First-principles data

α-cristobalite SiO2(101) with 4.9 single silanols per nm², band of the Si-O stretch of OH bonded to Si and Sn (one mode per cell) at the reacting site before the step Sn-O-H* + HfCl4 → Sn-O-HfCl3* + HCl (earlier: SnCl4 binds at O-H and loses Cl as HCl, then H2O replaces the grafted group's Cl with OH, releasing HCl (three times)), 1.6 nm² cell
functional: DFT-PBEsol
remark: such values missed their lab check in r2SCAN+rVV10
harmonic wavenumber: 810 cm-1

the gas-phase dissociative electron attachment e⁻ + Ta(SiH3)F4 → TaF4 + SiH3⁻
functional: CCSD(T)//ωB97X-D3(BJ)
remark: not checked against measurements
thermochemical threshold energy at 0 K: 0.94 eV

6-layer stack of BN in Ab Bc Ca Bc Ca Ab stacking, stacking notation starts at the bottom, capitals mark anions
functional: HSE06 on r²SCAN+rVV10 geometries
remark: not checked against measurements
share of the conduction band minimum on layer 5 from the bottom: 34 %
share of the conduction band minimum on layer 6 from the bottom: 28 %

SiO2/Si(001), Si atom (bonded to 1 F at 1.59 Å, 1 O at 1.64 Å and 2 Si at 2.33 to 2.37 Å; bonded to the added F; 0.8 Å into the Si from the interface) at a regular Si-Si bond with added 2 F (charge 0; 1.1 Å into the amorphous SiO2 from the interface) in a stack
functional: HSE06 ΔSCF
remark: atoms' shifts narrowly missed their lab check; one small model of the interface; atoms move off their sites; the frozen core made Si's shifts 12% too large in test molecules
core-level Si 2p binding-energy shift (relative to the same atom without the defect): 0.99 eV

amorphous Si3N4 with 4.3 NH2 and 4.3 NH per nm², etch step (*N)3Si(NH2) + HF(g) → (*N)3SiF + NH3(g) (HF replacing NH2, with a neighbouring group of the surface as the proton's relay), at the Si that starts bonded to N at 1.73, N at 1.73, N at 1.79 and N at 1.79 Å, whose 1.73 Å bond breaks, 1.16 nm² cell
functional: RPBE//r²SCAN+rVV10
remark: not checked against measurements; one patch of a glass that a learned potential made; one site of one small amorphous model; the surface is metastable, as it has a lower form
adsorption energy before reaction (negative if bound): -0.64 eV

diffusion of the O self-interstitial along the (01-12) twin boundary in corundum Al2O3, charge state 0
functional: DFT-HSE06
remark: the same calculation in r2SCAN missed its lab check
segregation energy from the same defect in bulk Al2O3 (negative if bound): -0.81 eV

pristine Ru(0001), band of the skeletal bend at N bonded to two C and two Ru (mixed with the skeletal bend at Ru bonded to N and 9 Ru; torsion of CH3 bonded to N; the lower in wavenumber of 2 such; one mode per cell) at the reacting site after the step Ta(NMe2)5 → Ta(NMe2)4* + NMe2*, cell covering 1.0 square nanometres
functional: rev-vdW-DF2
remark: not checked against measurements; the product may have lower forms
infrared intensity (per cell, field normal to the surface): 0.7 km/mol

amorphous In-Ga-Zn oxide (In:Ga:Zn = 5:1:6), O atom (bonded to 1 In and 2 Zn; to 1 In and 3 Zn without the defect; 2.59 Å from the defect) at an O vacancy holding two H (charge 0; as one H on metal and a hydroxyl; the missing O was bonded to 2 In and 1 Ga; nearest metals Ga at 1.9 Å, In at 2.3 Å, In at 2.5 Å, Zn at 3.2 Å and Zn at 3.8 Å)
functional: HSE06 on r²SCAN geometries
remark: such values missed their lab check; a learned potential made the glass; it may ionize in a larger cell; the sign means little, as η is near 1
quadrupole coupling C_Q of ¹⁷O: -4.17 MHz

TiN(111), with a full layer of NH in the places of the next N, Cl atom (no bond to the surface; accepting 3 H bonds from N) of reacted HCl (split into Cl (with no bond to the surface) and H (on N)), coverage 1.08 per nm²
functional: PBEsol ΔSCF on r²SCAN+rVV10 geometries
remark: not checked against measurements; an idealized termination; other products may be lower
core-level Cl 2p3/2 binding-energy shift (relative to Cl bonded to H in gaseous HCl, after adding the adsorbate-free surface's work function): -7.74 eV

amorphous oxide with a metal composition of In:Ga:Zn = 10:1:1, In atom (bonded to 4 O; to 5 O without the defect; 2.34 Å from the defect) at an O vacancy (charge +2; the missing O was bonded to 3 In and 1 Ga; nearest metals Ga at 2.2 Å, In at 2.3 Å, In at 2.8 Å and Ga at 3.9 Å)
functional: LAK on r²SCAN geometries
remark: such values missed their lab check, which had only other elements; a learned potential made the glass; includes a lasting rearrangement of the glass
quadrupole coupling C_Q of ¹¹⁵In: -172 MHz

Br:CdSe in the wurtzite (P6₃mc) phase at [Br] = 1.1×10²¹ cm⁻³ (6.25% of the Se sites), neutral dopants in a periodic supercell, lattice constants fixed at the undoped r2SCAN+rVV10 values, without SOC
functional: LAK on r²SCAN geometries
remark: not checked against measurements
shift of the valence band edge on doping (aligned at the host's cores): -0.052 eV
spectral weight kept by the valence band edge: 87 %
share of the valence band edge on Br: 0.4 %
shift of the conduction band edge on doping (aligned at the host's cores): -0.116 eV
spectral weight kept by the conduction band edge: 99 %
share of the conduction band edge on Br: 2.0 %

titanium interstitial in amorphous Si4O5N2, charge +2, Fermi level at the gap centre, ⟨lowest-energy site⟩ averaged over the simulation cells
functional: DFT-r2SCAN
remark: not checked against measurements; a learned potential made the glass; charge or spin leaves the guest in some cells
solution energy (against bulk Ti): 1.49 eV
solution energy (against a free Ti atom): -3.15 eV